First-principles data

Formula, Space group, Theory, Remark, Enthalpy of formation [eV/atom]
CdZn3W4Se16, P2, LDA, doubtful: it includes the strain energy of another functional's geometry, -0.19
Sr₄PbTe₃Se₂, "Cm, monoclinic", SOGGA11, -, -1.56
ZrRu₂Sb, "P4/mmm, tetragonal", HSE06, doubtful: it includes the strain energy of another functional's geometry, -0.63
Fr₂ZnCdI₆, "P3̄m1, trigonal", AM05, doubtful: it includes the strain energy of another functional's geometry, -0.98
Hg₄Zn₃Se₂Te₅, "R3m, rhombohedral", optB88-vdW, doubtful: it includes the strain energy of another functional's geometry, -0.23
Al2CTe, P-4m2, PBEsol, -, -0.02
Hf2RuAu, Fm-3m, LDA, -, -0.49
Re₂MoS₅Te, "P3m1, trigonal", N12, doubtful: it includes the strain energy of another functional's geometry, -0.34
PtRh₂Ga, "Cmmm, orthorhombic", HSE06, -, -0.48
AgNiTe2, R-3m, r2SCAN, -, -0.09
SrCaSb₄, "P1̄, triclinic", PBEsol, -, -0.67
Hf2NbInC, P4/mmm, LDA, -, -0.45